crystal, system, theory, remark, result
amorphous SiO2 surface bearing 4.1 OH groups per nm², "reaction O-[C10H23Si]* + MoO2Cl2 → O-MoOCl2(O[C10H23Si])* at a full inhibitor layer of (dimethylamino)dimethyl(octyl)silane (bound by SiMe2(nOct)(NMe2) + H* → SiC10H23* + C2H7N; 2.8 per nm²), less one molecule per cell,, 10 Pa gas pressure, 1.45 nm² cell", transition-state theory on optB88-vdW//r²SCAN+rVV10, not checked against measurements; one patch of a glass that a learned potential made; the reference layer relaxed to a lower form; the slab has a lower form; with estimated vibrations, log10 of the rate constant of the reaction from the adsorbed state in s⁻¹ (400 °C) 0.0
pristine (100) surface of TiN, "reaction [CH3O]* + Mo(cht)(CO)3 → [CH3O]Mo(cht)(CO)2* + CO (Mo(cht)(CO)3 = tricarbonyl(cycloheptatriene)molybdenum) at a full inhibitor layer of trimethoxy(propyl)silane (bound by Si(nPr)(OMe)3 → SiC5H13O2* + CH3O*; 1.7 per nm²), 10 Pa gas pressure, 1.78 nm² cell", transition-state theory on r²SCAN+rVV10, not checked against measurements; a spectator ligand has slipped on or left its metal; an unconfirmed saddle; with estimated vibrations, log10 of the prefactor of the reaction from the adsorbed state in s⁻¹ (250 °C) 13.1; log10 of the rate constant of the reaction from the adsorbed state in s⁻¹ (250 °C) -6.7
Ru(0001) surface with a full monolayer of hydrogen adsorbed at fcc sites, "reaction Ru(tmm)(CO)3 → Ru(tmm)(CO)2* + CO* (Ru(tmm)(CO)3 = tricarbonyl(trimethylenemethane)ruthenium), 1.01 nm² periodic slab model", optB88-vdW//r²SCAN+rVV10, r2SCAN+rVV10 missed its lab check on barriers, activation barrier (from the adsorbed state) 1.35 eV; transition-state energy (relative to the separated reactants) 0.78 eV
pristine W(110), "HfCl4 adsorbed on a full inhibitor layer of FC6H4NH2 (bound by FC6H4NH2 → C6H5NF* + ½ H2; 2.7 per nm²), less one molecule per cell,, 10 Pa gas pressure, 1.48 nm² cell", transition-state theory on rev-vdW-DF2//r²SCAN+rVV10, not checked against measurements; with estimated vibrations, "log10 of the equilibrium fractional coverage by the intact molecule, ignoring reactions (250 °C) 0.0"
amorphous HfO2 surface bearing 6.7 OH groups per nm², "reaction O-[C3H9Si]* + InCp → O-In* + [C3H9Si]C5H5 (InCp = (cyclopentadienyl)indium) at a full inhibitor layer of (dimethylamino)trimethylsilane (bound by SiMe3(NMe2) + H* → SiC3H9* + C2H7N; 2.5 per nm²), 10 Pa gas pressure, 1.19 nm² cell", transition-state theory on HSE06-D3(BJ)//r²SCAN+rVV10, "not checked against measurements; a higher saddle may lie on the way; from a constrained structure, not a true saddle; one patch of a glass that a learned potential made; with estimated vibrations", "log10 of the net rate per site in s⁻¹, ignoring competing reactions (150 °C) -24.4; log10 of the net rate per site in s⁻¹, ignoring competing reactions (250 °C) -19.7; log10 of the net rate per site in s⁻¹, ignoring competing reactions (350 °C) -16.5"
pristine Cu(111), "bis(hexafluoroacetylacetonato)copper adsorbed on a full inhibitor layer of aniline (bound by aniline → C6H6N* + ½ H2; 5.4 per nm²), less one molecule per cell,, 10 Pa gas pressure, 1.48 nm² cell", transition-state theory on optB88-vdW//r²SCAN+rVV10, not checked against measurements; crowded by its periodic images; with estimated vibrations, "log10 of the equilibrium fractional coverage by the intact molecule, ignoring reactions (250 °C) -2.7"
pristine Mo(110), "reaction MoCl5 → MoCl4* + Cl* at a full inhibitor layer of octylphosphonic acid (bound by OctPO3H2 → PC8H18O3* + ½ H2; 5.9 per nm²), 10 Pa gas pressure, 1.54 nm² cell", transition-state theory on r²SCAN+rVV10, "not checked against measurements; from a constrained structure, not a true saddle; the adsorbed precursor is ionized, so this holds only at about one per cell; the final products' energy is unknown; with estimated vibrations", "log10 of the net rate per site in s⁻¹, ignoring competing reactions (250 °C) -67.4; log10 of the net rate per site in s⁻¹, ignoring competing reactions (400 °C) -52.6; log10 of the net rate per site in s⁻¹, ignoring competing reactions (550 °C) -43.2"
"bare NiSi(010), in the setting Pnma, whose b is the shortest axis", "reaction MoO2Cl2 → MoO2Cl* + Cl*, 1.13 nm² cell, gas at 10 Pa", transition-state theory on r²SCAN+rVV10, this method missed its lab check on sticking probabilities; a higher saddle may lie on the way; its electronic state is in doubt; the path was followed in a higher electronic state; the saddle may be that of another motion; the slab has a lower form, log10 of the reverse rate constant in s⁻¹ (250 °C) -0.7